Computed values

trigonal Cd₂HgZnS₄ [P3m1, No. 156], -1% [112̄0] uniaxial strain; Stillinger-Weber (force field); energy difference ΔE with respect to the unstrained lattice 0.743 meV/atom; uniaxial stress (tension positive) -1.009 GPa
monoclinic Cd₂TeSe [Cm, No. 8], -1.5% [010] uniaxial strain; PET-MAD-S 1.6 (machine-learned potential); energy difference ΔE with respect to the unstrained lattice 0.838 meV/atom; uniaxial stress (tension positive) -0.564 GPa
hexagonal Be₂YN₂Cl [P6̄m2, No. 187], (0001) plane strained biaxially by -1.6%; DFT (PBE); cell length a 3.074 angstrom; lattice constant c 8.445 angstrom; crystallographic density D_x 4.094 g/cm3; average distance from each atom to its closest neighbor 1.991 angstrom; d_min(Y–first shell) 2.357 angstrom; maximum distance from Y to its first-shell neighbors 2.357 angstrom
Sc2InAlO6 [R3], +2% biaxial strain in the (0001) plane; DFT (PBE); average volume per atom 11.6 A^3/atom
InNbO4 [Cmmm], +1% biaxial strain in the (001) plane; DFT (PBEsol); maximum distance from Nb to its first-shell neighbors 2.012 angstrom; relative change in the (001) interplanar spacing -0.585 %
trigonal BaPb₂P₂ [P3̄m1, No. 164]; DFT (PBEsol); heat of formation -0.49 eV/atom
tetragonal PtNi₃Si₄ [P4/mmm, No. 123]; PET-OMat-S (machine-learned potential); average volume per atom 12.1 A^3/atom
orthorhombic TiWC₂ [Pmm2, No. 25]; MACE-MPA-0 (machine-learned potential) (remark: without LO-TO splitting); highest phonon wavenumber at q = 0 (without LO–TO splitting) 601 1/cm
trigonal GeSi₃O₈ [P312, No. 149]; rigid-ion Morse (force field); average volume per atom 17.6 A^3/atom
cubic MnCrGa₂ [Fm3̄m, No. 225], sheared by +2.25% between the [110] and [001] axes; DFT (PBE); DOS within ~0.2 eV of E_F 0.542 states/eV per atom; avg. Fermi velocity v_F 3.746 10⁵ m/s; spin polarization P close to the Fermi level -52.90 %; largest on-site spin moment 2.625 Bohr magnetons
PbZnSSe [P4/mmm]; MACE-MPA-0 (machine-learned potential) (remark: without LO-TO splitting); highest phonon wavenumber at q = 0 (without LO–TO splitting) 164 1/cm
monoclinic Ti₂NbN₃ [C2/m, No. 12]; DFT-LDA; average volume per atom 9.5 A^3/atom